Simulation summary

At the HSE06 hybrid DFT level, a vacancy on the Ga site near the interface of Al2O3 and As-terminated In0.5Ga0.5As (001) (5.4 Å into the In0.5Ga0.5As from interface 2, the lower As-terminated (001) face of In0.5Ga0.5As against Al2O3, at a site bonded to 4 As) (remark: one site in one model; this method missed its lab check) shows an isotropic As-75 hyperfine coupling of the atom with the most spin (charge state -2) of 188.1 MHz.